With r2SCAN+U, we obtain for CuMnVO₄ in Cmcm, #63 a net magnetic moment μ of 0.00 μB/atom.

Calculations on HfVO₅ in P2/c, #13 with r2SCAN+U (remark: the magnetic order is undecided) yield a net magnetic moment μ of 0.00 μB/atom.

Calculations on Rb₂RuBr₆ in Fm3̄m, #225 with r2SCAN+rVV10 yield a net magnetic moment μ of 0.00 μB/atom.

With r2SCAN+rVV10, we obtain for 1T-PdSe2 in P-3m1 a net magnetic moment μ of 0.00 μB/atom.

With DFT (r2SCAN), we obtain for NbCoAl in Pnma, #62 a net magnetic moment μ of 0.00 μB/atom.

Calculations on LiB₂₂N₂₂ in C2/m, #12 with r2SCAN+D4 (remark: the magnetic order is undecided) yield a net magnetic moment μ of 0.02 μB/atom.

Calculations on Ba₂DySbO₆ in Fm3̄m, #225 with DFT (r2SCAN) (remark: 4f moments left out) yield a net magnetic moment μ of 0.00 μB/atom.

Calculations on Co₄IrPd₄ in P6₃/mmc, #194 with DFT (r2SCAN) (remark: the magnetic order is undecided) yield a net magnetic moment μ of 0.09 μB/atom.

Calculations on K3Ti2ON3 in Pnma with DFT (r2SCAN) yield a net magnetic moment μ of 0.00 μB/atom.

With r2SCAN+rVV10, we obtain for Bi₃SbS₆ in P2₁/m, #11 a net magnetic moment μ of 0.00 μB/atom.

With DFT (r2SCAN), we obtain for Ni2Si3 in P63/mmc a net magnetic moment μ of 0.00 μB/atom.

Calculations on Li₃Cd₆In₃Te₄Se₈ in P4̄, #81 with r2SCAN+rVV10 yield a net magnetic moment μ of 0.00 μB/atom.

With PBE0, we obtain for Ba₂₃Sr₆CuO₃₀ in P1, #1 (remark: the magnetic order is undecided) a net magnetic moment μ of 0.02 μB/atom.

With r2SCAN+rVV10, we obtain for Zn₆SbBrO₁₂ in R3̄, #148 a net magnetic moment μ of 0.00 μB/atom.

Calculations on NiCuZnAl in F4̄3m, #216 with DFT (r2SCAN) yield a net magnetic moment μ of 0.00 μB/atom.

Calculations on Ti₇MoN₈ in P4̄3m, #215 with DFT (r2SCAN) yield a net magnetic moment μ of 0.00 μB/atom.

With DFT (r2SCAN), we obtain for WP₁₂O₂₄ in P1̄, #2 a net magnetic moment μ of 0.00 μB/atom.

With r2SCAN+rVV10, we obtain for Gd5IrTe4 in I4/m a net magnetic moment μ of 0.00 μB/atom.

With DFT (PBEsol), we obtain for La2CuPd5S8 in Pmmm a net magnetic moment μ of 0.00 μB/atom.

Calculations on Cd3B2S6 in R-3 with r2SCAN+rVV10 yield a net magnetic moment μ of 0.00 μB/atom.

With DFT (r2SCAN), we obtain for LuCo₂B₂ in I4/mmm, #139 a net magnetic moment μ of 0.00 μB/atom.

With DFT (r2SCAN), we obtain for ordered PtIn₀.₇₅Ga₀.₂₅ in P2₁/m, #11 a net magnetic moment μ of 0.00 μB/atom.

Calculations on Li7Ba6Cu3MgGe4Si2S24 in P2 with DFT (r2SCAN) yield a net magnetic moment μ of 0.00 μB/atom.

Calculations on AuZn₁₆Ge₈Si₈As₃₁ in P1, #1 with hybrid DFT (HSE06) yield a net magnetic moment μ of 0.00 μB/atom.

Calculations on TiMoTe₄ in Pmn2₁, #31 with r2SCAN+D4 yield a net magnetic moment μ of 0.00 μB/atom.

With r2SCAN+rVV10, we obtain for tantalum pentoxide in C2, #5 a net magnetic moment μ of 0.00 μB/atom.

With DFT (r2SCAN), we obtain for Cu7S4 in P1 a net magnetic moment μ of 0.00 μB/atom.

With r2SCAN+rVV10, we obtain for CaMg₃Te₄ in P3̄m1, #164 a net magnetic moment μ of 0.00 μB/atom.

With DFT (r2SCAN), we obtain for Ge₂(CN₂)N₂ in Pbca, #61 a net magnetic moment μ of 0.00 μB/atom.

Calculations on Cs₂Nb₃F₉ in C2/m, #12 with r2SCAN+rVV10 yield a net magnetic moment μ of 0.00 μB/atom.

Calculations on ordered Mg₀.₅Zn₀.₅Se in Pmn2₁, #31 with r2SCAN+rVV10 yield a net magnetic moment μ of 0.00 μB/atom.

Calculations on Cs4Li3MgBiTe3 in C2/m with HSE06+D3 yield a net magnetic moment μ of 0.00 μB/atom.